Computed values

A surface N atom (bonded to H and Si, and to Hf of the adsorbate; 0.9 Å below the adsorbate-free surface's top heavy atom) beside the adsorbed product of the step N-H* + HfCl4 → N-HfCl3* + HCl on Si3N4 (amorphous, 4.3 NH2 + 4.3 NH per nm²) (areal coverage of 0.86 per square nanometer) was studied in r2SCAN ΔSCF on r2SCAN+rVV10 geometries (remark: its lab check passed, but had no case like this; one small patch, and a learned potential made the glass; the surface is metastable, as it has a lower form; the product may have lower forms), where its N 1s XPS peak position on a binding-energy scale zeroed at the adsorbate-free surface's vacuum level and calibrated with one measured line equals 400.96 eV, its N 1s chemical shift referenced to the substrate's own N 1s line equals -0.06 eV, its N 1s XPS shift due to initial-state effects, measured from the substrate's own peak equals -0.09 eV and its core-hole screening contribution to the N 1s BE shift relative to the substrate signal equals 0.03 eV.